Ca2ZrTiO6 in P4/mmm; DFT-PBEsol; m<sub>e</sub>* 0.65 m0